* rhombohedral Bi2Se3 (R-3m), interstitial K: DD-RSH-CAM + a hydrogenic model with r2SCAN's band mass (remark: a lower state may be missing; spin-orbit coupling matters here, and is left out; this method missed its lab check) (1+/0) level relative to the valence band maximum 0.75 eV, (1+/0) level's depth below the conduction band minimum 0.00 eV
* bilayer of GaSe-type Ga2SSe (S-Ga-Ga-Se from the bottom) on SnS2 sliding from AbC AccA to AbC BaaB stacking, sites labeled bottom to top, uppercase for anions and lowercase for cations, strained to the same lattice parameter: HSE06-D3(BJ) on r2SCAN+rVV10 geometries (remark: not checked against measurements) change in the electrostatic potential step (top vacuum minus bottom vacuum) -21.4 mV, switchable 2D polarization (half the absolute change in out-of-plane dipole moment per unit area) 0.095 pC/m
* ordered Mg$_{0.5}$Zn$_{0.5}$Se (P$\bar{4}$m2), Mo$_\text{i}$ center, alloy with an ordered atomic arrangement: G0W0@r2SCAN + r2SCAN+rVV10 relaxation energies (remark: a lower state may be missing; less sure for a partly filled d or f shell; the host's gap may be too narrow; not converged with the cell's size; not checked against measurements) (1+/0) level relative to the valence band maximum 2.88 eV
* zinc blende ZnO with Ge on 2.08% of the cation sites and compensating vacancies on 2.08% of the cation sites, stress-free, one quasi-random Zn46GeO48 cell: HSE06 on r2SCAN+rVV10 geometries (remark: not checked against measurements) highest occupied level relative to that of the wurtzite phase, aligned at the anions 0.06 eV, ΔCBM vs. wurtzite, anion alignment -0.11 eV
* subsurface N migration toward the (111) surface of Mo, nitrogen overlayer of 5.8 atoms/nm² (3 per cell), most loosely bound atom migrating from its most stable interstitial site in the top 2.15 Å to its most stable adsorption site, others left adsorbed: BEEF-vdW on rescaled rev-vdW-DF2 geometries (remark: not checked against measurements) overall activation barrier E$_a$ (not ZPE-corrected) 1.32 eV
* wurtzite ZnO (P6$_3$mc), Ir$_\text{Zn}$ center, charge +1, spin 1, about Cs symmetry, nucleus: O with 4 Zn at 1.96 to 1.97 Å, 5.11 Å from the atom with the most spin, mean of 2 alike: hybrid DFT (HSE06) p-projected spin magnetization within the atom's PAW sphere 0.004 electrons
* the aqueous conversion of [In(C3H7NO2)(OH)(H2O)4]²⁺ (octahedral, singlet, ligand bound by 1 carboxyl O, protonated at amine N) to [In(C3H7NO2)(OH)(H2O)5]²⁺ (pentagonal bipyramidal, singlet, ligand bound by 1 carboxyl O, protonated at amine N), balanced by liquid water; ligand, in any protonation state: L-alaninate: LC-ωPBE-D3(BJ)/SMD//B3LYP-D4 with no outer waters (remark: not checked against measurements) standard Gibbs energy change at 25 °C 30.0 kJ/mol
* free-standing ($\bar{1}$11) slab of monoclinic (P21/c) Hf$_{0.5}$Zr$_{0.5}$O$_2$ with 6 cation layers, Hf/Zr planar ordering, bare, 2 Sc_Hf and 1 V_O per 44 Å² cell, dopants in the central layers: r2SCAN on r2SCAN+rVV10 geometries (remark: not checked against measurements) scandium dissolution energy (bixbyite Sc$_2$O$_3$ in, monoclinic HfO$_2$ out) 0.731 eV per Sc, magnitude of the change in the vacuum-level step ΔE$_{vac}$ due to doping 0.17 eV
* monoclinic HfO2 (P21/c), La on Hf's site next to Zr on Hf's site, net spin 2 μB at charge +1 and 1 μB at charge 0: HISS (remark: the host also self-traps holes; such values missed their lab check) optical ionization energy (vertical) for hole detrapping from charge +1 2.18 eV
* diamond (C), Al$_\text{C}$-O$_\text{C}$, charge -2, spin 1/2, about C1 symmetry, nucleus: C with 4 C at 1.53 to 1.55 Å, 2.33 Å from the atom with the most spin: PBEsol on HSE06 geometries isotropic ¹³C hyperfine coupling constant 21.3 MHz, ¹³C anisotropic hyperfine parameter b (A∥ = a + 2b) 1.72 MHz, atomic spin population (Voronoi partitioning) 0.018 electrons
* amorphous gallium-zinc oxide (1:5 Ga:Zn), Zn atom (with a share of the trapped electrons; neighbours O at 1.99, 2.01 and 2.09 Å; nearest metal Ga at 2.40 Å; 1.73 Å from the defect) at an O vacancy (charge 0; the missing O was bonded to 1 Ga and 3 Zn; nearest metals Ga at 1.4 Å, Zn at 1.7 Å, Zn at 2.0 Å, Zn at 2.3 Å and Zn at 3.4 Å): DFT (r2SCAN) (remark: such values missed their lab check; a learned potential made the glass; the sign means little, as η is near 1) ⁶⁷Zn C_Q -14.9 MHz, quadrupole asymmetry parameter η 0.97
* interstitial hydrogen near the interface between amorphous HfO$_2$ and the underlying amorphous Al$_2$O$_3$, 5.8 Å from interface 1 in a-HfO$_2$, bonded to 1 O for q = +1 and to 3 Hf for q = -1: hybrid DFT (HSE06) (remark: one site in one model; a metastable level; the H stays a proton, with its electrons on the stack's own atoms; this method missed its lab check) vertical charge transition level above the VBM of amorphous HfO$_2$ (charge 0 → +1) 3.72 eV, relaxation energy after the vertical transition from charge 0 to +1 1.14 eV, ΔQ between the relaxed geometries of charge states +1 and 0 5.8 amu^½ Å